Calculations on the (111) surface of InMoO4 (Cmmm) (ending in O over O and InMo, from the bulk band edges) with HSE06 yield an electron affinity χ of 4.15 eV.